Calculated properties

OH-terminated amorphous SiO2 (4.1 OH nm⁻²), reaction O-[C10H23Si]* + HfCl4 → O-HfCl3* + [C10H23Si]Cl at a full inhibitor layer of (dimethylamino)dimethyl(octyl)silane (bound by SiMe2(nOct)(NMe2) + H* → SiC10H23* + C2H7N; 2.8 per nm²), less one molecule per cell,, simulation cell cross-section 1.45 nm²; r2SCAN+rVV10 (remark: an unconfirmed saddle; one patch of a glass that a learned potential made; the reference layer relaxed to a lower form; the slab has a lower form); d(Si–Cl) of the reacting pair at the TS 2.66 Å; d(Hf–O) of the reacting pair at the TS 2.12 Å; d(Si–O) of the reacting pair at the TS 2.28 Å; d(Hf–Cl) of the reacting pair at the TS 2.47 Å
monoclinic HfO2(-111) chlorinated to 2.3 Cl/nm² at terminal sites and 6.9 Cl/nm² at bridging sites, tetrakis(ethylmethylamido)hafnium adsorbed, simulation cell cross-section 1.31 nm²; r2SCAN+rVV10 (remark: not checked against measurements; includes the strain of a crowded layer); energy of molecular adsorption, with negative values meaning bound -0.82 eV
TiN(111) terminated by a full O overlayer where the next N plane would sit, with one H per three O, reaction O-H* + Zr(NMe2)4 → O-Zr(NMe2)3* + HNMe2 (with further changes of bonds; Zr(NMe2)4 = tetrakis(dimethylamido)zirconium), surface cell area 0.93 nm², p = 10 Pa; transition-state theory on rev-vdW-DF2//r2SCAN+rVV10 (remark: this method missed its lab check on sticking probabilities; a lower, reacted state exists; an upper limit; no saddle was found); log10 of the fraction of impinging molecules that react at 250 °C 0.0
pristine Ru(0001), reaction RuO4 → RuO4* (between the inhibitors) at a full inhibitor layer of 1-octanethiol (bound by OctSH → C8H17S* + ½ H2; 5.7 per nm²), simulation cell cross-section 1.57 nm²; r2SCAN+rVV10 (remark: not checked against measurements; the inhibitors move aside, over an unknown barrier; the top may be a constrained point on the way into the layer); apparent activation energy relative to the separated reactants -0.18 eV
pristine W(110), reaction AlEt3 → C6H14Al* + H* (by C-H scission; AlEt3 = triethylaluminium) at a full inhibitor layer of butanethiol (bound by BuSH → C4H9S* + ½ H2; 6.1 per nm²), less one molecule per cell,, simulation cell cross-section 1.48 nm²; r2SCAN+rVV10 (remark: not checked against measurements; from a constrained structure, not a true saddle; the inhibitors move aside, over an unknown barrier; the reference layer relaxed to a lower form; the top may be a constrained point on the way into the layer); apparent activation energy relative to the separated reactants 0.46 eV; transition-state energy difference between the inhibited and uninhibited surfaces (inhibited − uninhibited, each at its best site) 2.84 eV